r2SCAN meta-GGA gives a Ba substitutional on Y in cubic Y₂O₃ (at the 8a Wyckoff position with 6 O nearest neighbours, average distance 2.28 Å) a unpaired electrons (charge 0) of 1 and a unpaired electrons (charge -1) of 0.0.

r2SCAN+rVV10 predicts that a Ru interstitial in ZnTe in F4̄3m (remark: the spin is unsure; a lower state may be missing) has a unpaired electrons (charge +2) of 0.0, a unpaired electrons (charge 0) of 2, a unpaired electrons (charge -2) of 0.0 and a local moment on the Ru atom (charge 0, in its PAW sphere) of 1.71 μB.

r2SCAN meta-GGA gives interstitial Li in monoclinic ZrO2 in P21/c (remark: a lower state may be missing) a unpaired electrons (charge +1) of 0.0 and a unpaired electrons (charge 0) of 1.

r2SCAN meta-GGA predicts that Zr on Al's site in InAl7N8 in Cm (an ordered alloy, on the 4b site with 4 N neighbours at a mean 1.90 Å) has a unpaired electrons (charge +1) of 0.0 and a unpaired electrons (charge 0) of 1.

r2SCAN+rVV10 gives a Sn substitutional on W in 2H-WSe₂ in P6₃/mmc (remark: the spin is unsure) a unpaired electrons (charge +1) of 1, a unpaired electrons (charge -1) of 1, a unpaired electrons (charge -2) of 0.0, a local moment on the Sn atom (charge +1, in its PAW sphere) of 0.01 μB and a local moment on the Sn atom (charge -1, in its PAW sphere) of 0.01 μB.

r2SCAN meta-GGA predicts that N on O's site in Dy2O3 in Ia-3 (remark: the spin is unsure; 4f moments left out) has a unpaired electrons (charge +3) of 2, a unpaired electrons (charge +2) of 1, a unpaired electrons (charge 0) of 1, a unpaired electrons (charge -1) of 0.0, a local moment on the N atom (charge +3, in its PAW sphere) of 0.88 μB and a local moment on the N atom (charge +2, in its PAW sphere) of 0.46 μB.

r2SCAN meta-GGA gives As on Pb's site in tetragonal PbTiO3 in P4mm a unpaired electrons (charge +1) of 0.0 and a unpaired electrons (charge 0) of 1.

r2SCAN meta-GGA predicts that substitutional Ir in diamond cubic Si (remark: the spin is unsure) has a unpaired electrons (charge +1) of 0.0, a unpaired electrons (charge 0) of 1, a unpaired electrons (charge -1) of 0.0 and a local moment on the Ir atom (charge 0, in its PAW sphere) of 0.22 μB.

r2SCAN meta-GGA gives a Mg interstitial in cubic Sc₂O₃ in Ia3̄ (remark: the spin is unsure; a lower state may be missing) a unpaired electrons (charge +2) of 0.0, a unpaired electrons (charge +1) of 1, a unpaired electrons (charge 0) of 0.0 and a local moment on the Mg atom (charge +1, in its PAW sphere) of 0.00 μB.

r2SCAN meta-GGA predicts that a Cl interstitial in ferroelectric LiTaO₃ in R3c (remark: a lower state may be missing; the spin is unsure) has a unpaired electrons (charge +5) of 0.0 and a unpaired electrons (charge -1) of 0.0.

r2SCAN meta-GGA predicts that a Cr interstitial in wurtzite ZnO (remark: a lower state may be missing) has a unpaired electrons (charge +3) of 3 and a local moment on the Cr atom (charge +3, in its PAW sphere) of 2.60 μB.

r2SCAN meta-GGA gives a Cu substitutional on Ga in wurtzite GaN (remark: the spin is unsure) a unpaired electrons (charge +1) of 3, a unpaired electrons (charge 0) of 2, a unpaired electrons (charge -1) of 1, a unpaired electrons (charge -2) of 0.0, a local moment on the Cu atom (charge +1, in its PAW sphere) of 0.84 μB and a local moment on the Cu atom (charge 0, in its PAW sphere) of 0.75 μB.

r2SCAN meta-GGA predicts that an Ir substitutional on Al in w-AlN (remark: the spin is unsure) has a unpaired electrons (charge -4) of 0.0, a local moment on the Ir atom (charge +1, in its PAW sphere) of 0.56 μB, a local moment on the Ir atom (charge 0, in its PAW sphere) of 1.16 μB, a local moment on the Ir atom (charge -1, in its PAW sphere) of 1.79 μB, a local moment on the Ir atom (charge -2, in its PAW sphere) of 1.21 μB and a local moment on the Ir atom (charge -3, in its PAW sphere) of 0.58 μB.

r2SCAN+rVV10 predicts that a Ta interstitial in 2H-MoS₂ in P6₃/mmc (remark: the spin is unsure; a lower state may be missing) has a unpaired electrons (charge +3) of 2, a unpaired electrons (charge +2) of 3, a unpaired electrons (charge 0) of 1, a local moment on the Ta atom (charge +3, in its PAW sphere) of 1.12 μB and a local moment on the Ta atom (charge +2, in its PAW sphere) of 1.53 μB.

r2SCAN meta-GGA gives interstitial F in Si2CN4 in Aea2 (remark: the spin is unsure; a lower state may be missing; the guest may have taken a host atom's site) a unpaired electrons (charge 0) of 1 and a local moment on the F atom (charge 0, in its PAW sphere) of 0.00 μB.

r2SCAN meta-GGA gives an O substitutional on N in GaAl₇N₈ in Cm (ordered alloy, Wyckoff position 4b coordinated by 3 Al and 1 Ga atoms at 1.90 Å on average) (remark: a lower state may be missing) a unpaired electrons (charge +1) of 0.0 and a unpaired electrons (charge -1) of 0.0.

r2SCAN meta-GGA predicts that P on O's site in B-Nb2O5 in C2/c (on the 4e site with 2 Nb neighbours at a mean 1.93 Å) has a unpaired electrons (charge +5) of 0.0 and a unpaired electrons (charge +4) of 1.

r2SCAN+rVV10 gives Sb on In's site in zinc-blende InP in F-43m a unpaired electrons (charge +2) of 0.0, a unpaired electrons (charge +1) of 1, a unpaired electrons (charge 0) of 0.0 and a local moment on the Sb atom (charge +1, in its PAW sphere) of 0.10 μB.

r2SCAN meta-GGA predicts that interstitial Pd in 3C-SiC in F-43m (remark: the spin is unsure; a lower state may be missing) has a unpaired electrons (charge +2) of 0.0, a unpaired electrons (charge +1) of 1, a unpaired electrons (charge 0) of 0.0 and a local moment on the Pd atom (charge +1, in its PAW sphere) of 0.14 μB.

r2SCAN meta-GGA gives interstitial B in diamond-cubic Ge in Fd-3m (remark: the spin is unsure; a lower state may be missing; the guest may have taken a host atom's site) a unpaired electrons (charge +1) of 0.0.

r2SCAN meta-GGA predicts that interstitial Mo in zinc-blende ZnSe in F-43m (remark: the spin is unsure; a lower state may be missing) has a unpaired electrons (charge +3) of 3, a unpaired electrons (charge +2) of 2, a unpaired electrons (charge +1) of 1, a unpaired electrons (charge 0) of 0.0, a local moment on the Mo atom (charge +3, in its PAW sphere) of 2.40 μB and a local moment on the Mo atom (charge +2, in its PAW sphere) of 1.61 μB.

r2SCAN+rVV10 predicts that a Ru substitutional on Mo in 2H-MoSe₂ in P6₃/mmc (remark: the spin is unsure) has a unpaired electrons (charge +2) of 0.0, a unpaired electrons (charge +1) of 1, a unpaired electrons (charge 0) of 0.0, a unpaired electrons (charge -1) of 1, a local moment on the Ru atom (charge +1, in its PAW sphere) of 0.30 μB and a local moment on the Ru atom (charge -1, in its PAW sphere) of 0.28 μB.

r2SCAN meta-GGA predicts that interstitial Cr in rutile GeO2 in P42/mnm (remark: a lower state may be missing) has a unpaired electrons (charge +3) of 3, a unpaired electrons (charge +2) of 2, a local moment on the Cr atom (charge +3, in its PAW sphere) of 2.58 μB and a local moment on the Cr atom (charge +2, in its PAW sphere) of 2.00 μB.

r2SCAN meta-GGA predicts that a Ta interstitial in α-Si₃N₄ in P31c (remark: the spin is unsure; a lower state may be missing) has a unpaired electrons (charge -3) of 0.0, a local moment on the Ta atom (charge +4, in its PAW sphere) of 0.76 μB, a local moment on the Ta atom (charge +3, in its PAW sphere) of 1.40 μB, a local moment on the Ta atom (charge +2, in its PAW sphere) of 0.66 μB and a local moment on the Ta atom (charge -2, in its PAW sphere) of 0.59 μB.